Compound & Space group & System & Method & Remark & ΔE$_f$ [eV] & observed \\
\hline
Mo & Im-3m & neutral Mo vacancy, 54-atom cell, from the pure elements & r²SCAN & doubtful & 3.12 & Mo (Im-3m): vacancy formation energy = 3 eV (monovacancy formation enthalpy, positron annihilation) \\
Fe$_2$Ni$_3$Zn & Pmmm & neutral Zn on the Ni site (ZnNi) (next to 8 Fe and 4 Ni), pure-element reservoirs, 36-atom supercell & MACE-MPA-0 (machine-learned potential) & - & 0.21 & - \\
NbWMo$_2$S$_8$ & P3m1 & neutral S vacancy (VS) (site 6 of 8), pure-element reservoirs, 36-atom supercell & PBE+D3(BJ) & - & 3.37 & - \\
Ti3CN2 & C2/m & neutral Ti vacancy (site 3 of 4), 36-atom cell, from the pure elements & GGA-PBEsol & - & 5.70 & - \\
tetraindium tritelluride (In$_4$Te$_3$) & R-3m & neutral Te vacancy (VTe) (site 2 of 2), supercell of 28 atoms, under tellurium-rich conditions & PET-MAD-S 1.6 (machine-learned potential) & - & 1.74 & - \\
rutile germanium dioxide & - & neutral Li at an interstitial site (Li$_\text{i}$), supercell of 24 atoms, under germanium-rich conditions & PBE+D3(BJ) & doubtful: it includes the strain energy of another functional's geometry & -0.15 & - \\
NbMoGe$_4$ & Pmc2$_1$ & neutral Mo vacancy (VMo), pure-element reservoirs, 24-atom supercell & GGA-PBE & doubtful: it includes the strain energy of another functional's geometry & 2.00 & - \\
In$_2$GaSb$_3$ & P3m1 & neutral In vacancy (VIn) (site 1 of 2), pure-element reservoirs, 24-atom supercell & PET-OMat-S (machine-learned potential) & - & 2.04 & - \\
Sn$_4$GeS$_3$Te$_2$ & Cm & neutral Sn vacancy (VSn) (site 3 of 4), pure-element reservoirs, 30-atom supercell & GGA-PBEsol & - & 0.67 & - \\
Na$_2$Li$_4$CdCl$_8$ & I4/mmm & neutral Cd on the Na site (CdNa), pure-element reservoirs, 30-atom supercell & PBE+D3 & doubtful: it includes the strain energy of another functional's geometry & 3.74 & - \\
Ge$_3$STe$_2$ & Cm & neutral Te vacancy (VTe) (site 2 of 2), pure-element reservoirs, 24-atom supercell & SCAN & doubtful: it includes the strain energy of another functional's geometry & 2.11 & - \\
TaSbO5 & Pm & neutral O vacancy (next to 2 Sb and 1 Ta), 28-atom cell, from the pure elements & MACE-MPA-0 (machine-learned potential) & doubtful & 3.15 & - \\